DFT results

- KZnN (space group I4/mmm): r2SCAN heat of formation -0.10 eV atom⁻¹
- ZnMoN2 (space group P63mc): r2SCAN bulk modulus 259 GPa
- SrLuAgTe$_3$ (space group Cmcm): HSE06 theoretical minimum direct energy gap 1.71 eV
- LiCaRh$_4$B$_4$ (space group F222): r2SCAN magnetic moment per atom 0.00 μB per atom
- Eu2BN2Br (space group Pnnm): r2SCAN magnetic moment per atom 2.33 μB per atom
- Na4H(OH)3 (space group Pm): PBE magnetic moment per atom 0.00 μB per atom
- Na$_2$Co$_3$Sb$_2$O$_7$ (space group P3): r2SCAN+U magnetic moment per atom 0.00 μB per atom
- CuCr$_2$S$_4$ (space group Cmmm): PBE ρ 4.24 g/cm³, energy above the convex hull of competing phases 301 meV atom⁻¹, cohesive energy per atom 3.77 eV atom⁻¹, electronic density of states at the Fermi level N(E$_F$) 0.43 per eV per atom
- RbFeZnAs$_2$ (space group Cmme): r2SCAN+rVV10 ρ 5.12 g/cm³, cohesive energy per atom 3.16 eV atom⁻¹
- Cs$_2$NiPdF$_6$ (space group P4/mmm): r2SCAN+U cell volume per atom 15.7 A^3/atom
- VReGa$_8$ (space group Pm-3m): r2SCAN heat of formation -0.21 eV atom⁻¹
- EuAu$_2$Al$_2$ (space group P4/nmm): r2SCAN heat of formation -0.73 eV atom⁻¹
- Cs$_3$FeO$_4$ (space group P2$_1$2$_1$2$_1$): r2SCAN+U heat of formation -1.51 eV atom⁻¹
- La$_2$O$_2$Se (space group P-3m1): r2SCAN shear modulus G 50 GPa, modulus of elasticity in tension 129 GPa
- Cs2PdI4 (space group I4/mmm): HSE06 theoretical minimum direct energy gap 2.33 eV
- ZrIBr (space group Pnma): r2SCAN+rVV10 heat of formation -1.28 eV atom⁻¹
- NaCaN$_4$ (space group I4$_1$/amd): r2SCAN+rVV10 cell volume per atom 12.5 A^3/atom
- Sc$_3$NiAl$_5$ (space group P-62m): r2SCAN ρ 3.45 g/cm³, cohesive energy per atom 4.44 eV atom⁻¹, electronic density of states at the Fermi level N(E$_F$) 0.30 per eV per atom
- La$_2$Rh$_7$ (space group R-3m): r2SCAN heat of formation -0.48 eV atom⁻¹
- Ta$_3$W$_2$Si$_3$C (space group P6$_3$/mcm): PBE ρ 13.13 g/cm³, cohesive energy per atom 7.42 eV atom⁻¹, electronic density of states at the Fermi level N(E$_F$) 0.53 per eV per atom
- Ni$_2$VSe$_4$ (space group Cm): r2SCAN cell volume per atom 17.9 A^3/atom
- B$_2$SeS (space group R3m): r2SCAN+rVV10 magnetic moment per atom 0.00 μB per atom
- KMnCl$_4$ (space group R-3): r2SCAN ρ 2.44 g/cm³, energy above the convex hull of competing phases 29 meV atom⁻¹, cohesive energy per atom 3.21 eV atom⁻¹
- double perovskite La$_2$FeCrO$_6$ (space group P2$_1$/c): r2SCAN maximum local magnetic moment 3.86 Bohr magnetons, net magnetization 0.20 T, E(lowest non-FM order) − E(FM) -61 meV per magnetic atom